First-principles data

1. a-Ga-Zn-O (cation ratio Ga:Zn = 5:1), H on metal at an O vacancy holding two H (charge 0): LAK on r2SCAN geometries (remark: such values missed their lab check, which had only other elements; a learned potential made the glass; some sites include a lasting rearrangement of the glass) magnitude of the ²H quadrupole coupling constant C_Q (e²qQ/h), mean of 4 sites bonded to 1 Ga and 1 Zn 0.079 MHz
2. amorphous In-Ga oxide (In:Ga = 1:2), H on metal at interstitial H (charge -1): HSE06 on r2SCAN geometries (remark: such values missed their lab check, which had only other elements; a learned potential made the glass; some sites include a lasting rearrangement of the glass; most sites probably have a lower form) mean abs(C_Q) of ²H over 6 sites coordinated by 2 In 0.062 MHz, magnitude of the ²H quadrupole coupling constant C_Q (e²qQ/h), mean of 3 sites bonded to 2 In and 1 Ga 0.044 MHz, magnitude of the ²H quadrupole coupling constant C_Q (e²qQ/h), mean of 10 sites bonded to 1 In and 1 Ga 0.061 MHz
3. In-Ga-Zn oxide (amorphous, 2:3:1 metal atomic ratio), hydroxyl's H at interstitial H (charge -1; with two electrons trapped on metals): HSE06 on r2SCAN geometries (remark: such values missed their lab check, which had only other elements; a learned potential made the glass; some sites may ionize in a larger cell; some sites aren't minima in HSE06; some sites include a lasting rearrangement of the glass; most sites are probably less stable than at charge +1) average absolute value of C_Q(²H) across 34 sites 0.224 MHz, min. absolute ²H QCC (C_Q, 34 sites) 0.114 MHz, ²H C_Q magnitude (max. of 34 sites) 0.296 MHz, 1σ width of the distribution of ²H quadrupolar coupling (C_Q) magnitudes over 34 sites 0.050 MHz, mean abs(C_Q) of ²H over 3 sites where the attached O is coordinated by 2 Ga 0.227 MHz, absolute ²H quadrupole coupling constant C_Q, averaged over the 6 sites where the attached O is coordinated by 2 In and 1 Ga 0.227 MHz